bare Cu(111), inhibitor layer of methanesulfonic acid (bound by MeSO3H → CH3SO3* + ½ H2), 1.48 nm² cell | rev-vdW-DF2//r2SCAN+rVV10 (remark: r2SCAN+rVV10 missed its lab check on layers' densities and losses) | differential reaction energy per molecule between coverages of 0 and 0.7 nm⁻²: -0.95 eV | differential reaction energy per molecule between coverages of 0.7 and 1.3 nm⁻²: -0.88 eV | differential reaction energy per molecule between coverages of 1.3 and 2 nm⁻²: -0.87 eV | differential reaction energy per molecule between coverages of 2 and 2.7 nm⁻²: -0.90 eV | differential reaction energy per molecule between coverages of 2.7 and 3.4 nm⁻²: -0.98 eV | differential reaction energy per molecule between coverages of 3.4 and 4 nm⁻²: -1.06 eV
InGaZnO₄ (amorphous), In atom (bonded to 5 O; 3.72 Å from the defect) at interstitial H (charge -1; as H on metal; nearest metals Ga at 1.7 Å, Zn at 1.8 Å, Ga at 2.9 Å, Zn at 2.9 Å and Ga at 3.2 Å) | r2SCAN (remark: not checked against measurements; a learned potential made the glass; usually not the lowest form at this charge; without the cell's charged background, about 0.2 eV higher per unit of positive charge; with the core hole its sign may differ) | In 1s binding energy shift without final-state effects, relative to the In average in the defect-free film: 0.03 eV | defect-induced initial-state shift in the In 1s binding energy of the same atom: 0.03 eV
(101) surface of α-cristobalite SiO₂ with a single-silanol density of 4.9 nm⁻², C atom (in C3H8ClOSi; bonded to 2 H and 2 C) of the adsorbed product of the step O-Si(nPr)Cl2* + H2O → O-Si(nPr)Cl(OH)* + HCl (earlier: Si(nPr)Cl3 binds at O-H and loses Cl as HCl), adsorbed at a surface density of 0.61 × 10¹⁴ per cm² | r2SCAN on r2SCAN+rVV10 geometries (remark: the product may have lower forms) | initial-state Bader charge of C (no core hole): 0.09 e | Bader charge on C in the core-hole state, including the charge of the hole: -1.02 e | adsorbate's uptake of Bader electrons in response to core ionisation (overstates the charge transfer): 0.06
capture of a free electron by vapor-phase WCl₂(NH₂) with dissociation to WCl₂⁻ + NH₂ | r2SCAN-D4//ωB97X-D3(BJ) (remark: not checked against measurements; a ground state's spin is unsure) | thermochemical threshold at 0 K: 2.56 eV